Simulation summary

[PBEsol ΔSCF on r²SCAN+rVV10 geometries] hydroxylated anatase TiO2(001) surface (4.7 terminal OH/nm²), Si atom (bonded to 3 H and N, and to O of the surface) of intact adsorbed trisilylamine, coverage 0.78 × 10¹⁴ cm⁻² (remark: not checked against measurements; the real surface's full reconstruction is left out): Si 2p3/2 CLS (reference: Si bonded to 3 H and N in SiH3(NSi2H6) gas) = -0.68 eV
[r²SCAN ΔSCF on r²SCAN+rVV10 geometries] bare GaN(10-10) surface, Si atom (in H7NSi3; bonded to 2 H and N, and to N of the surface; one of 2 alike) of reacted trisilylamine (split into H7NSi3 (on N) and 2 × H (on Ga)), coverage 1.01 × 10¹⁴ cm⁻² (remark: not checked against measurements; other products may be lower): Si 2p3/2 CLS (reference: Si bonded to 3 H and N in SiH3(NSi2H6) gas) = -0.60 eV, initial-state Si 2p3/2 CLS vs. Si bonded to 3 H and N in gas-phase SiH3(NSi2H6) = 1.20 eV, ΔBE_final(Si 2p3/2) vs. gas-phase SiH3(NSi2H6), Si with 3 H and N neighbours = -1.80 eV